hexagonal La2O3 (P-3m1), Y on La's site next to interstitial O, charge 0, on the O site with 6 La at 2.73 Å, atom: Y with 7 O at 2.21 to 3.06 Å, part of the defect by PBEsol ΔSCF on r²SCAN geometries (remark: such values missed their lab check, which had only other elements) → core-level Y 3d binding-energy shift (relative to Y on La's site at charge 0) -0.13 eV
complex formation in aqueous solution according to [Ag(C2H3N3)(H2O)2]⁺ + C2H3N3 ⇄ [Ag(C2H3N3)2]⁺ + 2 H2O, ligand, in any protonation state: 1,2,4-triazole by DLPNO-CCSD(T)/CBS//B3LYP-D4 plus ωB97M-V/SMD solvation with no outer waters (remark: the same calculation in ωB97M-V/SMD missed its lab check; the method's mean absolute error on like measurements is 9.5 log units) → log10 of the binding constant at 25 °C 5.3
corundum (Al2O3), Zn-Cu pair (Zn_{Al}–Cu_{i}), charge +1, spin 1/2, about C1 symmetry, nucleus: Zn with 6 O at 1.93 to 2.13 Å and 1 Cu at 2.18 Å, part of the defect, 2.18 Å from the atom with the most spin by r²SCAN on HSE06 geometries → quadrupole coupling eQVzz/h of ⁶⁷Zn -3.19 MHz, net spin on the atom (in its Voronoi cell) -0.003 electrons
β-Ga2O3, Ca-vacancy pair (Ca_{Ga}–V_{Ga}), Ga sites with 4 O ligands, mean bond length 1.84 Å, and 6 O ligands, mean bond length 2.00 Å, net spin moment 1 μB when the charge is +1 and 2 μB when it is 0 by r2SCAN meta-GGA (remark: the same atoms are lower as another defect; the spin is unsure; may be a broken-symmetry spin state; such energies were too low in their lab check) → vertical emission energy if radiative (electron capture at charge +1) 1.77 eV
Zn on Si's site near the interface of amorphous SiO2 on amorphous InGaZnO4, 5.3 Å into the amorphous SiO2 from interface 1, at a site bonded to 4 O by TASK (remark: one site in one model; shallow levels aren't counted) → stable charge with the Fermi level at the VBM of amorphous InGaZnO4 0.00 e, stable charge with the Fermi level at the CBM of amorphous InGaZnO4 -2 e
Nb at the Σ5 symmetric tilt grain boundary on the (210) plane with [001] tilt axis in fcc Cu, solute concentration at the boundary of 1 atom/0.86 nm² by r2SCAN meta-GGA (remark: not checked against measurements) → free-surface segregation energy from a substitutional site in bulk Cu (negative if bound) (solute at its most stable site on either fracture surface) -0.46 eV
the reaction CHC* → C2* + H* on Al/Rh-terminated RhAl(110) precovered with 15.8 Al per nm², 1.01 nm² cell by harmonic transition-state theory on rev-vdW-DF2 (remark: this method missed its lab check on clean surfaces' barriers; the surface itself rearranges; an adsorbed state may be short-lived) → log10 of the forward rate constant in s⁻¹ (200 °C) -1.8, log10 of the forward rate constant in s⁻¹ (300 °C) 0.9, log10 of the forward rate constant in s⁻¹ (400 °C) 2.8
one F atom on free-standing monolayer h-BN with a single B vacancy whose 3 rim atoms are replaced by O by r²SCAN+rVV10 (remark: not checked against measurements; roughly relaxed, and needn't be a minimum or a saddle) → energy relative to the free atom (held at the neck of the widest channel) 4.49 eV
monoclinic ZrO2 (P21/c), Ca on Zr's site next to Si on Zr's site, charge -1, spin 1/2, about C1 symmetry, nucleus: O with 1 O at 2.13 Å and 3 Zr at 2.18 to 2.26 Å, with the most spin by HSE06 hybrid DFT (remark: this charge is never the stable one) → principal ¹⁷O hyperfine value (smallest in size) 30.9 MHz, principal ¹⁷O hyperfine value (middle in size) 32.5 MHz, principal ¹⁷O hyperfine value (largest in size) -278 MHz, core-polarization part of the isotropic ¹⁷O hyperfine coupling 88.8 MHz
Si(OH)3–CH3 + H3O⁺(aq) (Si–C acid hydrolysis, low-k OSG cluster model), explicit solvation by 6 extra waters, 1 molar etchant, dissociative channel by ωB97M-V/SMD//B3LYP-D4 (remark: this method missed its lab check; probably too high, as the hydronium must stay beside the bond) → Gibbs energy of the reactant complex relative to the separated reactants (25 °C) 21.0 kJ/mol, Gibbs energy of the first transition state relative to the separated reactants (Si-C breaks and H transfer, 25 °C) 172.5 kJ/mol, Gibbs energy of the first intermediate relative to the separated reactants (with the bond broken and nothing in its place, 25 °C) 137.8 kJ/mol, Gibbs energy of the second transition state relative to the separated reactants (H transfer, 25 °C) 139.7 kJ/mol, Gibbs energy of the second intermediate relative to the separated reactants (with the bond broken and nothing in its place, 25 °C) 127.2 kJ/mol, Gibbs energy of the product complex relative to the separated reactants (25 °C) -63.5 kJ/mol
4H-SiC (P63mc), B on C's site next to Cl on C's site, 4H polytype, charge +1, spin 1/2, on the hexagonal site of C and the quasi-cubic site of C, about Cs symmetry, nucleus: C with 4 Si at 1.83 to 1.91 Å, 1.83 Å from the atom with the most spin, mean of 2 alike by r²SCAN on HSE06 geometries (remark: in a test radical the isotropic part was over 25% off the all-electron value) → isotropic ¹³C hyperfine coupling a 34.4 MHz, axial ¹³C hyperfine coupling b (A∥ = a + 2b) 2.19 MHz
Pca2₁ Hf0.5Zr0.5O2 with Sr on 6.25% and Ta on 12.5% of the cation sites, 0 GPa, one Hf13Zr13Ta4Sr2O64 quasirandom supercell, lowest of the unconstrained ferroelectric switching paths found, 32 formula units by DFT-LDA (remark: not checked against measurements) → switching barrier 29.0 meV per formula unit
W dissolved interstitially in a-SiCN:H with 39% H, net charge 0, mean of the cells by HSE06 on r²SCAN geometries (remark: not checked against measurements; the glass is a bond-switching model; charge or spin leaves the guest in some cells; an electronic state is unsure; a saddle is unconfirmed; a lower path may be missing) → barrier to migrate 10 Å from its lowest site 6.78 eV
cubic diamond (C), Tc substitutional, charge 0, spin 1/2, about D2d symmetry, nucleus: Tc with 12 C at 1.83 to 2.59 Å, part of the defect and with the most spin by r²SCAN on HSE06 geometries (remark: transition-metal guests' couplings missed their lab check; the orbital term is left out, and may be large) → isotropic ⁹⁹Tc hyperfine coupling a -186 MHz, axial ⁹⁹Tc hyperfine coupling b (A∥ = a + 2b) 103 MHz
MoO2I on (110)-oriented tetragonal MoSi2 with a mixed Mo/Si terminating layer by rev-vdW-DF2 (remark: this method missed its lab check) → adsorption energy (negative if bound) -4.93 eV, formation energy (against Mo(s), HI(g), H2O(g) and H2(g)) -3.17 eV
interstitial O near the a-Al2O3/a-In3GaZn2O8 interface, d = 0.3 Å into a-Al2O3 (interface 1), coordination 3 Al for charge 0 and 3 Al + 1 In for charge -2 by HSE06 hybrid DFT (remark: one site in one model; a metastable level; the defect moves or rebonds away from this site; its depth differs with its charge; this method missed its lab check) → transition level above valence band of amorphous In3GaZn2O8 (-1/-2) 1.55 eV, transition level below conduction band of amorphous In3GaZn2O8 (-1/-2) 0.71 eV, transition level above valence band of amorphous Al2O3 (-1/-2) 1.39 eV, transition level below conduction band of amorphous Al2O3 (-1/-2) 4.04 eV
(2×2)-O/Ru(0001), 0.25 ML in hcp hollow sites, band of the antisymmetric N-C stretch of CH3 bonded to N (mixed with the rock of CH3 bonded to N; the lower in wavenumber of 2 such; one mode per cell) at the reacting site after the step Hf(NMe2)4 → Hf(NMe2)3* + NMe2*, simulation cell of 1.0 nm² by DFT (PBEsol) (remark: such values missed their lab check in r2SCAN+rVV10; the product may have lower forms) → harmonic wavenumber 1011 cm-1
an extra B atom in amorphous Ta4N5, in one cell, at the most stable site, with nearby atoms N 1.44, N 1.44, N 1.47, Ta 2.55, Ta 2.56, Ta 2.77, Ta 2.85, Ta 3.01 Å away by r2SCAN meta-GGA (remark: a most stable site has a host atom moved to another place, and a lower one may have been missed; a learned potential made the glass) → Bader charge of B 2.20 e, rough partial volume of B 1.1 Å³, largest displacement of a host atom (one of Ta) 1.99 Å
amorphous In-Ga mixed oxide with a molar In-to-Ga ratio of 1:5, In atom (with a share of the trapped electrons; neighbours O at 2.14, 2.22, 2.23 and 2.31 Å; nearest metal Ga at 2.74 Å; 2.18 Å from the defect) at an O vacancy (charge 0; the missing O was bonded to 1 In and 2 Ga; nearest metals Ga at 1.6 Å, Ga at 2.1 Å, In at 2.2 Å, Ga at 3.0 Å and Ga at 3.3 Å) by r²SCAN ΔSCF (remark: not checked against measurements; a learned potential made the glass) → core-level In 3d binding-energy shift (relative to its element's mean in the defect-free film) -0.24 eV
V_N near the SiO2/GaN interface on the polar faces of GaN, 3.2 Å deep in GaN from interface 2, the N-polar (000-1) face of GaN in contact with SiO2, 4-fold Ga coordinated by TASK (remark: one site in one model; shallow levels aren't counted) → stable charge with the Fermi level at the VBM of GaN 3 e, stable charge with the Fermi level at the CBM of GaN -1 e
gaseous GaMeBr, name: bromo(methyl)gallium by G0W0@ωB97X-D3(BJ)//ωB97X-D3(BJ) (remark: not checked against measurements) → binding energy of occupied level 1 (counted from the highest, with levels of like energy grouped) 8.0 eV, binding energy of occupied level 2 (counted from the highest, with levels of like energy grouped) 10.4 eV, binding energy of occupied level 3 (counted from the highest, with levels of like energy grouped) 10.6 eV, binding energy of occupied level 4 (counted from the highest, with levels of like energy grouped) 10.6 eV, binding energy of occupied level 5 (counted from the highest, with levels of like energy grouped) 10.7 eV, binding energy of occupied level 6 (counted from the highest, with levels of like energy grouped) 11.4 eV
reaction Hf(cyclo[CCHCHCHCH])(NH)Cl* → Hf(cyclo[CCHCHCHCH])Cl* + NH* on Hf/N-terminated HfN(100) by harmonic transition-state theory on rev-vdW-DF2 (remark: this method missed its lab check on barriers) → log10 of the forward rate constant in s⁻¹ (200 °C) -9.8, log10 of the forward rate constant in s⁻¹ (300 °C) -5.8, log10 of the forward rate constant in s⁻¹ (400 °C) -3.0, log10 of the backward rate constant in s⁻¹ (300 °C, per site at unit coverages) 8.6
amorphous In-Ga mixed oxide with a molar In-to-Ga ratio of 1:2, O atom (bonded to 1 In and 3 Ga; 2.71 Å from the defect) at an O vacancy holding two H (charge 0; as two H on metals; the missing O was bonded to 2 Ga; nearest metals Ga at 1.7 Å, Ga at 1.9 Å, Ga at 2.6 Å, In at 3.4 Å and In at 3.5 Å) by r2SCAN meta-GGA (remark: not checked against measurements; a learned potential made the glass; includes a lasting rearrangement of the glass; with the core hole its sign may differ) → initial-state O 1s binding-energy shift (relative to its element's mean in the defect-free film) 0.71 eV, initial-state O 1s binding-energy shift (relative to the same atom without the defect) 0.00 eV
shorted capacitor of tetragonal (P42/nmc) HfO2 (100) between RuAl(110) electrodes, 8 cation planes thick, clamped to the polar phase's lattice, pseudocubic indices, fourfold axis in the plane along the polar phase's long axis, CsCl-type RuAl strained to fit the film, abrupt single-domain model, planes counted from an interface, mean of both sides by r²SCAN+rVV10 (remark: not checked against measurements; the film's middle turned polar) → mean cation Bader charge in cation plane 1 2.42 e, mean cation Bader charge in cation plane 2 2.65 e, mean cation Bader charge in cation plane 3 2.65 e, mean cation Bader charge in cation plane 4 2.66 e